Calculated properties

1. tetragonal AgIn<sub>2</sub>AsS<sub>2</sub> (#119), Mn replacing In: r²SCAN+rVV10 with HSE06 band edges unpaired electrons (charge 0) 4, unpaired electrons (charge -1) 5
2. scheelite-type CaMoO<sub>4</sub> (#88), native O interstitial: r²SCAN with HSE06 band edges (remark: further charges may be stable) unpaired electrons (charge +2) 0.00, unpaired electrons (charge +1) 1, unpaired electrons (charge 0) 0.00, unpaired electrons (charge -2) 0.00
3. orthorhombic BaB<sub>2</sub>Se<sub>4</sub> (#66), Eu replacing Ba: r²SCAN+rVV10 with HSE06 band edges unpaired electrons (charge +1) 6, unpaired electrons (charge 0) 7
4. beta-FeSi<sub>2</sub>, B replacing Si, 16g (0.13, 0.04, 0.73): r²SCAN with HSE06 band edges unpaired electrons (charge 0) 1, unpaired electrons (charge -1) 0.00
5. cubic ordered Cd<sub>0.75</sub>Zn<sub>0.25</sub>S (#215), Cd vacancy: r²SCAN with HSE06 band edges (remark: further charges may be stable) unpaired electrons (charge +2) 0.00, unpaired electrons (charge 0) 0.00, unpaired electrons (charge -1) 1, unpaired electrons (charge -2) 0.00
6. tetragonal ordered ZnTe<sub>0.2</sub>Se<sub>0.8</sub> (#119), native Se interstitial: r²SCAN with HSE06 band edges unpaired electrons (charge +1) 1, unpaired electrons (charge 0) 0.00
7. orthorhombic Ca<sub>2</sub>VO<sub>4</sub>Cl (#57), Cl vacancy: r²SCAN with HSE06 band edges (remark: further charges may be stable) unpaired electrons (charge +1) 0.00, unpaired electrons (charge 0) 1
8. triclinic Hf<sub>2</sub>ON<sub>2</sub> (#1), Al replacing Hf, Wyckoff position 1a (0.3, 0.04, 0.75): r²SCAN with HSE06 band edges (remark: further charges may be stable) unpaired electrons (charge 0) 1, unpaired electrons (charge -1) 0.00
9. SrCa2Se3 (P-3m1), Ca vacancy: r²SCAN+rVV10 with HSE06 band edges unpaired electrons (charge -1) 1, unpaired electrons (charge -2) 0.00
10. pyrochlore Sc<sub>2</sub>Si<sub>2</sub>O<sub>7</sub>, Al replacing Si: r²SCAN with HSE06 band edges (remark: further charges may be stable) unpaired electrons (charge 0) 1, unpaired electrons (charge -1) 0.00
11. tetragonal Cs<sub>3</sub>ZnH<sub>5</sub> (#140), Cs vacancy, site multiplicity 8, Wyckoff letter h, frac. coords 0.18 0.68 0: r²SCAN with HSE06 band edges (remark: further charges may be stable) unpaired electrons (charge 0) 1, unpaired electrons (charge -1) 0.00
12. tetragonal ThNBr (#129), Mn replacing Th: r²SCAN+rVV10 with HSE06 band edges (remark: further charges may be stable) unpaired electrons (charge +2) 1, unpaired electrons (charge +1) 2, unpaired electrons (charge -1) 4, unpaired electrons (charge -2) 5
13. trigonal Sc<sub>2</sub>CF<sub>2</sub> (#164), native Sc interstitial: r²SCAN+rVV10 with HSE06 band edges (remark: further charges may be stable) unpaired electrons (charge +3) 0.00, unpaired electrons (charge +2) 1, unpaired electrons (charge +1) 2
14. monoclinic Ca<sub>3</sub>Al<sub>2</sub>As<sub>4</sub> (#15), vanadium replacing Al: r²SCAN with HSE06 band edges unpaired electrons (charge +1) 1, unpaired electrons (charge 0) 2, unpaired electrons (charge -1) 3, unpaired electrons (charge -2) 4
15. orthorhombic SrLuCuS<sub>3</sub> (#63), Sr vacancy: r²SCAN with HSE06 band edges (remark: further charges may be stable) unpaired electrons (charge -1) 1, unpaired electrons (charge -2) 0.00
16. orthorhombic La<sub>4</sub>SiO<sub>8</sub> (#62), La vacancy, Wyck. 4c, x/a = 0.22, y/b = 0.25, z/c = 0.03: r²SCAN with HSE06 band edges unpaired electrons (charge +1) 2, unpaired electrons (charge 0) 1, unpaired electrons (charge -1) 0.00, unpaired electrons (charge -2) 1, unpaired electrons (charge -3) 0.00
17. molybdenite (MoS<sub>2</sub>) (#194), Ga replacing Mo: r²SCAN+rVV10 with HSE06 band edges (remark: further charges may be stable) unpaired electrons (charge 0) 1
18. rhombohedral ZnAl<sub>10</sub>O<sub>16</sub> (#160), Cl replacing O, site multiplicity 9, Wyckoff letter b, coordinates 0.17, 0.83, 0.76: r²SCAN with HSE06 band edges (remark: further charges may be stable) unpaired electrons (charge +1) 0.00, unpaired electrons (charge 0) 1
19. monoclinic CuBeGaSe<sub>3</sub> (#8), Al replacing Be: r²SCAN with HSE06 band edges (remark: further charges may be stable) unpaired electrons (charge +1) 0.00, unpaired electrons (charge 0) 1
20. orthorhombic BaCO<sub>3</sub> (#59), Cl replacing O, Wyckoff 4e, x = 0.25, y = 0.55, z = 0.63: r²SCAN with HSE06 band edges (remark: further charges may be stable) unpaired electrons (charge +1) 0.00, unpaired electrons (charge 0) 1, unpaired electrons (charge -1) 0.00
21. orthorhombic Ca<sub>3</sub>VN<sub>3</sub> (#63), S replacing N, 8g (0.19, 0.62, 0.25): r²SCAN with HSE06 band edges unpaired electrons (charge +1) 0.00, unpaired electrons (charge 0) 1
22. fibrous red P (#2), Ge at a substitutional site, Wyckoff 2i, at 0.29 0.37 0.33 in direct coordinates: r²SCAN+rVV10 with HSE06 band edges unpaired electrons (charge +1) 0.00, unpaired electrons (charge 0) 1, unpaired electrons (charge -1) 0.00
23. Na2MgSi5O12 (P2/c), Na vacancy, site 2e at 0 0.05 0.25: r²SCAN with HSE06 band edges (remark: further charges may be stable) unpaired electrons (charge 0) 1, unpaired electrons (charge -1) 0.00
24. Mg3CdTe4 (P-4m2), Te vacancy, site 2g at 0 0.5 0.63: r²SCAN+rVV10 with HSE06 band edges unpaired electrons (charge +2) 0.00, unpaired electrons (charge 0) 0.00, unpaired electrons (charge -1) 1, unpaired electrons (charge -2) 0.00